Calculations on the Mn-Fe-Ni compound MnFe$_2$Ni$_8$ in C2/m (under uniaxial strain of +2.4% in the [100] direction) with MEAM (force field) yield a strain energy per atom of 3.426 meV atom⁻¹ and a uniaxial tensile stress (negative in compression) of 3.957 GPa.

Calculations on In6S7 in P21/m (-2.25% biaxial strain in the (010) plane) with r²SCAN yield a strain energy per atom of 6.643 meV atom⁻¹ and an average of the two in-plane principal stresses (tension taken as positive) of -2.004 GPa.

With rigid-ion Morse (force field), we obtain for Li$_4$CrFe$_3$O$_8$ (lithium chromium iron oxide) in P2/m (ε$_{biax}$ = -2.4% in the (001) plane, all other strains zero) a strain energy per atom of 15.96 meV atom⁻¹ and an average of the two in-plane principal stresses (tension taken as positive) of -13.09 GPa.

With LDA, we obtain for wurtzite zinc polonide (under biaxial strain of +3% in the (0001) plane) a strain energy per atom of 15.20 meV atom⁻¹ and an average of the two in-plane principal stresses (tension taken as positive) of 2.562 GPa.

With GGA-PBEsol, we obtain for Cu3Au-type Pt$_3$Ti (under uniaxial strain of -1% in the [110] direction) a strain energy per atom of 1.681 meV atom⁻¹ and a uniaxial tensile stress (negative in compression) of -3.538 GPa.

With GFN1-xTB (tight binding), we obtain for Pt8SeS7 in P1 (-1.6% uniaxial strain along [010]) a strain energy per atom of 0.576 meV atom⁻¹ and a uniaxial tensile stress (negative in compression) of -0.606 GPa.

With GFN1-xTB (tight binding), we obtain for the Pd-Cu compound PdCu$_8$ in I4/mmm (under uniaxial strain of +1.2% in the [001] direction) a strain energy per atom of 0.202 meV atom⁻¹ and a uniaxial tensile stress (negative in compression) of 0.443 GPa.

Calculations on Mg2BeZn2Te5 in I-4m2 (-2.4% uniaxial strain along [110]) with r²SCAN yield a strain energy per atom of 1.981 meV atom⁻¹ and a uniaxial tensile stress (negative in compression) of -0.869 GPa.